crystal & space group & system & functional & remark & result \\
\hline
MgPd$_6$Au intermetallic & P4/mmm & biaxial ε$_∥$ = +1.5%, (110) plane & PET-OMAD-S (machine-learned potential) & - & elastic strain energy 5.332 meV atom⁻¹; mean in-plane normal stress in the tension-positive convention 3.782 GPa \\
hcp Tl & - & biaxial ε$_∥$ = +1%, (0001) plane & PBEsol & doubtful & elastic strain energy 0.971 meV atom⁻¹ \\
ordered Cd$_{0.75}$Zn$_{0.25}$Te$_{0.5}$Se$_{0.5}$ & Pm & biaxial ε$_∥$ = -2.25%, (001) plane & Stillinger-Weber (force field) & - & elastic strain energy 8.938 meV atom⁻¹; mean in-plane normal stress in the tension-positive convention -2.201 GPa \\
scandium barium niobium oxide ScBa$_2$NbO$_6$ & P4/mmm & biaxial ε$_∥$ = +3%, (001) plane & PET-MAD-S 1.6 (machine-learned potential) & - & elastic strain energy 23.58 meV atom⁻¹; mean in-plane normal stress in the tension-positive convention 8.521 GPa \\
ordered KAgSe$_{0.5}$Te$_{0.5}$ & P4mm & +0.8% axial strain in the [001] direction & PBE & - & elastic strain energy 0.146 meV atom⁻¹; axial stress under uniaxial loading (tensile positive) 0.197 GPa \\
baddeleyite-type TiO$_2$ & P2$_1$/c & biaxial ε$_∥$ = +2%, (100) plane & PET-MAD-S 1.6 (machine-learned potential) & doubtful & elastic strain energy -10.24 meV atom⁻¹; mean in-plane normal stress in the tension-positive convention -2.805 GPa \\
ordered In$_{0.25}$Ga$_{0.75}$Se$_{0.5}$S$_{0.5}$ & P3m1 & biaxial ε$_∥$ = -1.5%, (0001) plane & PBE+D4 & - & elastic strain energy 3.983 meV atom⁻¹; mean in-plane normal stress in the tension-positive convention -1.800 GPa \\
strontium cadmium arsenide SrCd$_2$As$_2$ & P-3m1 & +2% axial strain in the [1-100] direction & PET-MAD-S 1.6 (machine-learned potential) & - & elastic strain energy 2.546 meV atom⁻¹; axial stress under uniaxial loading (tensile positive) 1.579 GPa \\
ordered PbZr$_{0.5}$Hf$_{0.5}$O$_3$ & Pmm2 & -0.8% axial strain in the [001] direction & PBE & - & elastic strain energy 0.422 meV atom⁻¹; axial stress under uniaxial loading (tensile positive) -1.028 GPa \\
lutetium gallium oxide LuGaO$_3$ & P6$_3$/mmc & biaxial ε$_∥$ = +1%, (0001) plane & PBEsol+D3(BJ) & - & elastic strain energy 1.628 meV atom⁻¹; mean in-plane normal stress in the tension-positive convention 2.181 GPa \\
Al$_3$PAs$_2$ & P3m1 & (0001) biaxial strain, ε$_∥$ = +1%, ε$_⊥$ = 0 & PBEsol & - & elastic strain energy 2.466 meV atom⁻¹; mean in-plane normal stress in the tension-positive convention 1.816 GPa \\
CdHgSeTe & P3m1 & -1% uniaxial strain along [0001] & PET-OMAD-S (machine-learned potential) & - & elastic strain energy 0.572 meV atom⁻¹; axial stress under uniaxial loading (tensile positive) -0.567 GPa \\
ordered Ge$_{1.5}$Si$_{1.5}$N$_4$ & Imm2 & biaxial ε$_∥$ = -1.5%, (001) plane & PET-MAD-S 1.6 (machine-learned potential) & - & elastic strain energy 6.603 meV atom⁻¹; mean in-plane normal stress in the tension-positive convention -8.023 GPa \\
Ta$_2$WRu intermetallic & P4/mmm & +1.5% axial strain in the [110] direction & PET-OMat-S (machine-learned potential) & - & elastic strain energy 3.038 meV atom⁻¹; axial stress under uniaxial loading (tensile positive) 3.947 GPa \\
cubic perovskite BaZrO$_3$ & - & +0.5% axial strain in the [111] direction & RPBE & - & elastic strain energy 0.248 meV atom⁻¹; axial stress under uniaxial loading (tensile positive) 1.039 GPa \\
PbIrPAs & P3m1 & -2% biaxial strain in the (0001) plane & PET-OMat-S (machine-learned potential) & - & elastic strain energy 2.941 meV atom⁻¹; mean in-plane normal stress in the tension-positive convention -0.917 GPa \\
ordered W$_{0.5}$Mo$_{0.5}$STe & - & two-dimensional crystal, +4% in-plane biaxial strain & PBEsol & - & elastic strain energy 43.51 meV atom⁻¹; mean in-plane stress (σ$_{xx}$ + σ$_{yy}$)/2 (negative in compression) 4.990 N/m \\
Ru$_2$Rh$_3$Co$_3$ intermetallic & P3m1 & biaxial ε$_∥$ = +2%, (0001) plane & PET-OMat-S (machine-learned potential) & - & elastic strain energy 13.73 meV atom⁻¹; mean in-plane normal stress in the tension-positive convention 8.105 GPa \\
ZrCuSiAs & P4/nmm & biaxial ε$_∥$ = -2%, (001) plane & PET-OMAD-S (machine-learned potential) & - & elastic strain energy 9.494 meV atom⁻¹; mean in-plane normal stress in the tension-positive convention -5.090 GPa \\
ordered KTa$_{0.5}$Nb$_{0.5}$O$_3$ & R3m & (0001) biaxial strain, ε$_∥$ = -2.25%, ε$_⊥$ = 0 & rev-vdW-DF2 & - & elastic strain energy 18.01 meV atom⁻¹; mean in-plane normal stress in the tension-positive convention -10.15 GPa \\
ordered Sn$_{0.75}$Si$_{0.25}$O$_2$ & Cmmm & +2% axial strain in the [001] direction & PW91 & - & elastic strain energy 4.322 meV atom⁻¹; axial stress under uniaxial loading (tensile positive) 5.859 GPa \\
ordered Sn$_{0.25}$Si$_{0.25}$Ge$_{0.5}$ & P6$_3$mc & biaxial ε$_∥$ = +1.6%, (0001) plane & GFN1-xTB (tight binding) & - & elastic strain energy 4.522 meV atom⁻¹; mean in-plane normal stress in the tension-positive convention 1.731 GPa \\
ordered Ba$_{0.5}$Sr$_{0.5}$HfO$_3$ & P4/mmm & +1% axial strain in the [010] direction & SevenNet-0 (machine-learned potential) & - & elastic strain energy 1.057 meV atom⁻¹; axial stress under uniaxial loading (tensile positive) 2.336 GPa \\
Sc6HgAlC2 & P4/mmm & -2.25% biaxial strain in the (001) plane & PET-OMat-S (machine-learned potential) & - & elastic strain energy 13.22 meV atom⁻¹; mean in-plane normal stress in the tension-positive convention -5.309 GPa \\
Mg$_3$CTe & Pm-3m & biaxial ε$_∥$ = +2.4%, (001) plane & PBEsol & - & elastic strain energy 8.809 meV atom⁻¹; mean in-plane normal stress in the tension-positive convention 3.197 GPa \\
MnFeCo intermetallic & I4mm & under uniaxial strain of +2% in the [100] direction, other dimensions fixed & MEAM (force field) & - & elastic strain energy 2.729 meV atom⁻¹; axial stress under uniaxial loading (tensile positive) 3.676 GPa \\
Cu$_2$BiSbS$_4$ & P2$_1$/m & -1.2% axial strain in the [010] direction & PET-OMat-S+D3(BJ) (machine-learned potential) & - & elastic strain energy 0.582 meV atom⁻¹; axial stress under uniaxial loading (tensile positive) -0.777 GPa \\
GeSe & - & two-dimensional crystal, -3% in-plane biaxial strain & PBEsol & - & elastic strain energy 19.29 meV atom⁻¹; mean in-plane stress (σ$_{xx}$ + σ$_{yy}$)/2 (negative in compression) -2.690 N/m \\
ordered Zr$_{0.25}$Ti$_{0.75}$O$_2$ & C222 & +3% axial strain in the [001] direction & rigid-ion Morse (force field) & - & elastic strain energy 7.272 meV atom⁻¹; axial stress under uniaxial loading (tensile positive) 6.418 GPa \\
Sn$_2$GeSeTe$_2$ & P-3m1 & biaxial ε$_∥$ = +0.8%, (0001) plane & PBE & doubtful & elastic strain energy 0.459 meV atom⁻¹ \\
Lu & P63/mmc & -2.25% uniaxial strain along [0001] & r2SCAN & doubtful & elastic strain energy 5.475 meV atom⁻¹ \\
WMoS4 & P-6m2 & +1.2% uniaxial strain along [0001] & GFN1-xTB (tight binding) & doubtful: it relaxed to a cell whose proportions differ from the given one's by over 8% & elastic strain energy 0.607 meV atom⁻¹; axial stress under uniaxial loading (tensile positive) 0.907 GPa \\